Calculated properties

(0001)-oriented β-Si3N4 with surface concentrations of 6.0 × 10¹⁴ OH/cm² and 6.0 × 10¹⁴ NH/cm², Ta atom (in C16H40N4Ta, which has no bond to the surface; bonded to 4 N) of reacted Ta(NtBu)(NEt2)3 (turned into C16H40N4Ta (with H from the slab, with no bond to the surface)), coverage 0.67 per nm² / r2SCAN+rVV10 (remark: the surface is metastable, as it has a lower form; other products may be lower) / minimum bond distance r_min(Ta–N): 1.77 Å / longest Ta–N bond length: 2.17 Å / height h above the top non-H atom of the adsorbate-free slab: 3.8 Å
bare cubic TaN(100), distorted, surface Ta atom (bonded to 5 N, and to C of the adsorbate; 0.6 Å below the adsorbate-free surface's top heavy atom; one of 2 alike) beside intact adsorbed benzene, coverage 0.65 per nm² / r2SCAN+rVV10 (remark: the thin slab distorts; the surface is metastable, as it has a lower form) / minimum bond distance r_min(Ta–N): 2.18 Å / longest Ta–N bond length: 2.32 Å / surface–adsorbate Ta–C bond length: 2.29 Å